Simulation summary

Q: What does RPBE//r2SCAN+rVV10 give for the etch step *TaOF + *F → TaOF2(g) (the Ta is an adatom, and takes F from the terrace) on Ta(110) whose terrace holds 0.8 F atoms per nm² (lateral cell area of 1.23 nm²) (remark: not checked against measurements; its electronic state is in doubt)?
A: The reaction energy (to the adsorbed product in its lowest form found) is 0.10 eV.

Q: What does RPBE//r2SCAN+rVV10 give for the etch step (*Ge)2(*GeCl)GeCl + F(g) → (*Ge)2GeClF + *GeCl• (F• breaking the Ge-Ge dimer bond) on Ge(100)-(2×1), with one Cl on each dimer atom (1.28 nm² cell) (remark: not checked against measurements)?
A: The reaction energy (from the separated reactants to the product) is -2.53 eV and the reaction energy (from the separated reactants to the product, at the best site found) is -2.85 eV.

Task: estimate the r2SCAN on r2SCAN+rVV10 geometries result for the reaction Hf-O + HCl → Hf-Cl + H-O of one molecule with one Hf-O bond in amorphous Hf₂Si₂O₅N₂ network (at one 2.02 Å bond picked for a low transition state, with the attacked Hf bonded to 3 O and 2 N, and the leaving O to 1 Si and 1 Hf at an angle of 104° to the bond) (remark: the same calculation in r2SCAN+rVV10 missed its lab check on reaction energies; a learned potential made the glass; the search is unsure in glasses with a metal; the attacked bond doesn't fully break).
Answer: reaction energy (from the free gas and the empty glass, negative if favourable) 0.38 eV

Task: estimate the RPBE//rev-vdW-DF2 result for the reaction Al(dmap)(CH3)2* → Al(CH3)2* + dmap* on Al-terminated Ni2Al3(10-11) (dmap: 1-dimethylamino-2-propoxide) (remark: this method puts whole depositions too far uphill).
Answer: reaction energy (each species adsorbed separately) -0.34 eV

Q: What does r2SCAN+rVV10 give for the etch step (*NH)(*O)2SiF + HF(g) + NH3(g) → (*O)2SiF2···*NH2 + NH3(g) (HF adding across the Si-N back bond, with NH3 as the proton's relay; NH in place of one of the site's O neighbours) on α-cristobalite SiO2(101) with 4.9 single silanols per nm² (1.63 nm² cell) (remark: not checked against measurements)?
A: The reaction energy (from the separated reactants to the separated products) is -0.62 eV, the reaction energy (from the separated reactants to the adsorbed products, before desorption) is -1.26 eV and the desorption energy of the gaseous product is 0.64 eV.

Q: What does RPBE//rev-vdW-DF2 give for the reaction ZrCpCl3* + SiI3* → ZrCpCl2* + SiClI3* on Si-terminated ZrSi2(021) (axes c < a < b) (remark: this method puts whole depositions too far uphill)?
A: The reaction energy (each species adsorbed separately) is 0.69 eV.

Q: What does rev-vdW-DF2 give for the reaction of CoH* with H* forming Co* and H₂* on Co/Si-terminated CoSi₂(110) (remark: this method puts whole depositions too far uphill)?
A: The reaction energy (each species adsorbed separately) is 0.00 eV.

Q: What does RPBE//r2SCAN+rVV10 give for the etch step *OH + *OH → *O + H2O(g) (H2O forming from OH and a neighbouring OH; once the site has reacted with 2 HBr) on adsorbate-free hexagonal La₂O₃(0001) (periodic slab with a lateral area of 1.20 nm²) (remark: not checked against measurements; the initial surface may have a lower form; the product is barely a minimum)?
A: The reaction energy (to the adsorbed products, before desorption) is 1.21 eV.

Task: estimate the optB88-vdW//rev-vdW-DF2 result for dissociation of adsorbed CH₃N(CH)CH₃ into adsorbed N(CH₃)₂ and CH on the (101) surface of θ-CuAl₂, Al/Cu-terminated (remark: not checked against measurements).
Answer: reaction energy (each species adsorbed separately) -0.61 eV

Q: What does rev-vdW-DF2 give for CH₃CH(CH₃)O(a) → CH₃CHCH₃(a) + O(a) on Ti₅Si₃(0001)-Si/Ti (remark: not checked against measurements; the program warned about an electronic state; an adsorbed atom has sunk below the surface)?
A: The reaction energy (each species adsorbed separately) is -2.36 eV.

Task: estimate the RPBE//r2SCAN+rVV10 result for the etch step (*C)SiH3 → *CH + SiH2(g) (SiH2 leaving; once the site has reacted with 2 H2) on H-terminated 4H-SiC(0001) (one H per surface Si atom) (periodic slab with a lateral area of 0.98 nm²) (remark: r2SCAN+rVV10 missed its lab check on desorption; may include the relief of strain in an etched pit; on the hexagonally stacked one of this polytype's two terraces).
Answer: reaction energy (to the separated products) 0.54 eV

Task: estimate the HSE06-D3(BJ)//r2SCAN+rVV10 result for the reaction AsHC(CH3)3* → AsH2* + CH2C(CH3)2(g) (β-hydride elimination; the group's β H atom goes to the As atom that bore the alkyl) at the two atoms of one dimer (Si-AsHC(CH3)3 and Si-H) on Si(001)-(2×1) with all other surface sites capped by H (2.36 nm² slab cell) (remark: not checked against measurements).
Answer: reaction energy (to the separated products) 1.21 eV, reaction energy (to the adsorbed products, before desorption) 0.96 eV and desorption energy of the gaseous product 0.26 eV

Q: What does RPBE//rev-vdW-DF2 give for the reaction Ir(MeCp)(chd)* + H* → Ir(chd)* + MeCpH* on Ir(100) (MeCpH: 1-methylcyclopentadiene, chd: 1,3-cyclohexadiene) (remark: this method puts whole depositions too far uphill; an adsorbate's ring lies on the surface, and has nearly left its metal)?
A: The reaction energy (each species adsorbed separately) is -0.78 eV.

Task: estimate the RPBE//rev-vdW-DF2 result for the reaction Hf(N(CH3)2)4(NH3)* → Hf(HN(CH3)2)(N(CH3)2)3(NH2)* on Hf/N-terminated HfN(100) (remark: this method puts whole depositions too far uphill).
Answer: reaction energy (each species adsorbed separately) -1.02 eV

Q: What does r2SCAN+rVV10//rev-vdW-DF2 give for cyclo[C(CC)CCHCHCH]* → CCHCHCHCCC* on the Al/Ru-terminated (110) surface of RuAl (remark: not checked against measurements; the slab's lower magnetic state isn't used)?
A: The reaction energy (each species adsorbed separately) is 0.25 eV.

Q: What does optB88-vdW//rev-vdW-DF2 give for the reaction Si2H6* → 2 SiH3* on Si-terminated PtSi(011) (axes b < a < c) precovered with 3.8 CH3 per nm² (simulation cell of 1.58 nm² in the surface plane) (remark: not checked against measurements)?
A: The reaction energy (each species adsorbed separately) is -1.34 eV.